Simulation summary

Calculations on a substitutional Mo impurity at the C site (Mo(C)) in beta-silicon carbide (off-centre Mo configuration with q = +2, phonon–electron scattering omitted) with HSE06 (partly with r2SCAN force constants) + T-matrix and Boltzmann transport (remark: the same calculation in r2SCAN missed its lab check on dopants that give free carriers; the defect's scattering is probably a little low; may not be converged in the phonon mesh; from a small supercell, whose images affect the defect strongly) yield a threshold defect concentration (10% decrease in lattice thermal conductivity κ_lat, 300 K) of 1.4e+18 cm^-3 and a threshold defect concentration (50% decrease in lattice thermal conductivity κ_lat, 300 K) of 2.6e+19 cm^-3.
With HSE06 (partly with r2SCAN force constants) + T-matrix and Boltzmann transport, we obtain for a substitutional Sb impurity at the In site (Sb(In)) in cubic indium phosphide (space group F4̄3m) (charge state +2, free-carrier scattering neglected) (remark: the same calculation in r2SCAN missed its lab check on dopants that give free carriers; the defect's scattering is probably a little low) a threshold defect concentration (10% decrease in lattice thermal conductivity κ_lat, 300 K) of 1.4e+19 cm^-3 and a threshold defect concentration (50% decrease in lattice thermal conductivity κ_lat, 300 K) of 2.1e+20 cm^-3.
Calculations on interstitial H in ZnInGaO4 (space group R3m) (ordered model, charge +1, no free-carrier scattering, averaged over directions) with r2SCAN + T-matrix and Boltzmann transport (remark: this method missed its lab check on dopants that give free carriers; the defect's scattering is probably a little low; the real, disordered material conducts heat much less well; rough, as an atom is too loosely held to be harmonic) yield a threshold defect concentration (10% decrease in lattice thermal conductivity κ_lat, 300 K) of 2.6e+19 cm^-3 and a threshold defect concentration (50% decrease in lattice thermal conductivity κ_lat, 300 K) of 5.7e+20 cm^-3.
With HSE06 (partly with r2SCAN force constants) + T-matrix and Boltzmann transport, we obtain for interstitial Li in zinc-blende GaAs (space group F-43m) (charge +1, no free-carrier scattering) (remark: the same calculation in r2SCAN missed its lab check on dopants that give free carriers; the defect's scattering is probably a little low) a threshold defect concentration (10% decrease in lattice thermal conductivity κ_lat, 300 K) of 5.1e+19 cm^-3.
With r2SCAN + T-matrix and Boltzmann transport, we obtain for Mg on B's site in BN (space group F-43m) (charge -1, no free-carrier scattering) (remark: this method missed its lab check on dopants that give free carriers; the defect's scattering is probably a little low) a threshold defect concentration (10% decrease in lattice thermal conductivity κ_lat, 300 K) of 4.1e+18 cm^-3 and a threshold defect concentration (50% decrease in lattice thermal conductivity κ_lat, 300 K) of 8.4e+19 cm^-3.
Calculations on a substitutional F impurity at the O site (F(O)) in alpha-alumina (space group R3̄c) (+1 charge state, excluding phonon scattering by free carriers, isotropic average) with r2SCAN + T-matrix and Boltzmann transport (remark: this method missed its lab check on dopants that give free carriers; the defect's scattering is probably a little low) yield a threshold defect concentration (10% decrease in lattice thermal conductivity κ_lat, 300 K) of 1.6e+20 cm^-3.
Calculations on a substitutional vanadium atom in cubic diamond (carbon) (off-centre V configuration with q = +1, phonon–electron scattering omitted) with r2SCAN + T-matrix and Boltzmann transport (remark: this method missed its lab check on dopants that give free carriers) yield a threshold defect concentration (10% decrease in lattice thermal conductivity κ_lat, 300 K) of 1.3e+18 cm^-3 and a threshold defect concentration (50% decrease in lattice thermal conductivity κ_lat, 300 K) of 1.9e+19 cm^-3.